Computed values

| compound | space group | functional | remark | formation energy from the elements [eV per atom] | expt. |
|---|---|---|---|---|---|
| rock-salt tin monotelluride | - | DFT (PBEsol) | - | -0.3 | formation enthalpy = -59.4 kJ/mol, or -0.308 eV/atom |
| TiTaCo<sub>2</sub> | P4/mmm, no. 123 | PET-OMat-S (machine-learned potential) | - | -0.3 | - |
| Sr2ZrTiO6 | I4/m | DFT (PBE) | - | -3.2 | - |
| Hf<sub>3</sub>Ti<sub>3</sub>N<sub>4</sub>O<sub>6</sub> | Cm, no. 8 | DFT (PBEsol) | - | -2.7 | - |
| InGaTiAs<sub>3</sub> | P3m1, no. 156 | SevenNet-0 (machine-learned potential) | - | -0.3 | - |
| SiGe | Pmm2 | r2SCAN meta-GGA | - | 0.0 | - |
| ZrPbSi<sub>2</sub>Ge<sub>4</sub> | Pm, no. 6 | SevenNet-l3i5 (machine-learned potential) | doubtful: it relaxed to a cell whose proportions differ from the given one's by over 8% | 0.0 | - |
| Tc<sub>2</sub>Al | I4/mmm, no. 139 | DFT (PBEsol) | - | -0.4 | - |
| TiMoRu<sub>2</sub> | P4/mmm, no. 123 | DFT (PBE) | - | -0.3 | - |
| Y<sub>2</sub>Pt<sub>2</sub>AsSb | R3m, no. 160 | MACE-MPA-0 (machine-learned potential) | - | -1.1 | - |
| KNa<sub>2</sub>AgO<sub>2</sub> | I4mm, no. 107 | DFT (PBE) | - | -1.1 | - |
| CoTaC<sub>2</sub> | Pnma, no. 62 | DFT (PBE) | - | 0.2 | - |
| CdSnSe2 | P-4m2 | LAK | doubtful: it includes the strain energy of another functional's geometry | -0.4 | - |
| InB<sub>6</sub>N<sub>7</sub> | Fmm2, no. 42 | r2SCAN+D3(BJ) | doubtful: it includes the strain energy of another functional's geometry | -1.0 | - |
| Pb<sub>3</sub>CGe<sub>2</sub> | P3m1, no. 156 | LAK | - | 0.8 | - |
| Ba3ZrSn2O9 | P4/mmm | r2SCAN meta-GGA | - | -2.8 | - |
| Rh<sub>2</sub>AuAg | P2/m, no. 10 | AM05 | doubtful: it includes the strain energy of another functional's geometry | 0.2 | - |
| Mo3TiS8 | P-6m2 | r2SCAN+D3(BJ) | - | -1.1 | - |
| HfMoN<sub>2</sub> | P-3m1, no. 164 | DFT (PBE) | - | -0.8 | - |
| Rb<sub>2</sub>BaMgP<sub>2</sub>O<sub>8</sub> | P-3m1, no. 164 | SevenNet-0+D3(BJ) (machine-learned potential) | - | -2.6 | - |
| HfV<sub>2</sub>W<sub>3</sub> | Cmmm, no. 65 | r2SCAN meta-GGA | doubtful: it includes the strain energy of another functional's geometry | 0.1 | - |
| ordered Sn<sub>0.375</sub>Ge<sub>0.625</sub> | Cm, no. 8 | PET-OMAD-S (machine-learned potential) | - | 0.1 | - |
| CdZnIn<sub>4</sub>O<sub>8</sub> | F-43m, no. 216 | DFT (PBE) | doubtful: it includes the strain energy of another functional's geometry | -1.4 | - |
| ZrSi<sub>3</sub>O<sub>8</sub> | C222, no. 21 | DFT (PBEsol) | - | -2.7 | - |